Calculated properties

| formula | symmetry | case | method | remark | result |
|---|---|---|---|---|---|
| Co2 N1 Ta4 | Fd-3m, no. 227 | neutral interstitial H atom, vs. pure elements, 28 atoms/cell | r2SCAN | doubtful | defect formation enthalpy ΔHf 0.22 eV |
| Au1 Na3 S2 | R-3c, no. 167 | neutral interstitial Li atom, 24 atoms per supercell | PBEsol | - | largest displacement of a host atom 0.398 Å |
| ordered Mg0.5Zn0.5Te (11-20) surface | R3m, no. 160 | film thickness 8.8 Å | PBEsol+D3 | - | calculated min. direct gap 2.370 eV |
| zinc-blende ZnS | F-43m | N substituting for S, 1 in 16 | PBE | doubtful | ΔE_sub 3.17 eV |